Computed values

When Sn<sub>2</sub>Mg<sub>2</sub>Ba (001) (P4/nmm) (half a layer of Ba termination above Sn) is calculated with r²SCAN, the WF is 3.03 eV. When Mo<sub>3</sub>Te<sub>2</sub>Se<sub>2</sub>S<sub>2</sub> (0001) (P3m1) (Se termination above Mo, Se and S) is calculated with r²SCAN+rVV10, the WF is 5.08 eV. We ran r²SCAN on the (221) surface of Ni5Ga3 (Cmmm) (ending in NiGa over Ni3Ga) and found that its WF is 4.90 eV. When BiPt<sub>2</sub>La<sub>4</sub> (001) (Cmcm) (LaBi termination above La) is calculated with r²SCAN, the WF is 2.86 eV.